| formula | space group | functional | remark | electron band mass [m₀] |
|---|---|---|---|---|
| InGaAlAs3 | Imm2 | r2SCAN | - | 0.07 |
| Al5As3Bi2 | R3m | r2SCAN | doubtful: the gap is so narrow that the bands may be inverted | 0.07 |
| BTeF | P3m1 | rev-vdW-DF2 | doubtful | 0.38 |
| Ti2Ge3C5 | R3m | PBEsol | doubtful | 0.94 |
| TaNbP2O10 | Amm2 | r2SCAN | - | 2.18 |
| NaCaSeCl | R3m | MS2 | - | 0.38 |
| Ca3Zn3BiAs2H3 | R3 | WC | - | 0.27 |
| CsKZn2P2 | P-3m1 | PBEsol | - | 0.40 |
| KGeP | P3m1 | WC | doubtful | 0.13 |
| BaMoO4 | Cmcm | BEEF-vdW | - | 1.49 |
| CdSiBr6 | R-3 | SG4 | - | 0.30 |
| CaPdO3 | R-3 | PBEsol | doubtful | 4.33 |
| CdMgZnS3 | Cc | PBEsol | - | 0.19 |
| Sc2Te3 | R-3c | HSE06 | - | 0.62 |
| RbKAgNbO4 | I-4 | r2SCAN | - | 0.66 |
| LiZn2GaS4 | I-42m | PBEsol | - | 0.22 |